α-quartz SiO2, Ga_{Si}–Mg_{Si} complex, most stable configuration of each charge state by r²SCAN (remark: the supercell may bias an open shell's anisotropy; not checked against measurements) => lowest principal value of the force dipole tensor at defect charge q = 0 (positive when it dilates the crystal) -7.5 eV, intermediate eigenvalue of the elastic dipole tensor in charge state 0 (positive for lattice expansion) 3.8 eV, largest principal value of the elastic dipole tensor in charge state 0 (positive for lattice expansion) 10.2 eV
reaction Rh(acac)(cod)* → Rh(cod)* + acac* on Rh(211) precovered with 5.6 Al per nm², 1.78 nm² cell, acac: acetylacetonate, cod: 1,5-cyclooctadiene by harmonic transition-state theory on RPBE//rev-vdW-DF2 (remark: no saddle was found on the path; may be too fast, as any rise to the separated fragments isn't counted) => log10 of the reactive uptake coefficient per gas-surface collision at T = 300 °C -3.0